[DFT-PBEsol] Ru at the Σ9 (221)[1-10] symmetric tilt boundary in face-centred cubic Cu, 1.3 solute atoms/nm² (remark: the same calculation in r2SCAN missed its lab check; the solute's site lies off the boundary plane): strongest-binding-site segregation energy, relative to the most stable site in bulk Cu (negative if bound) = 0.01 eV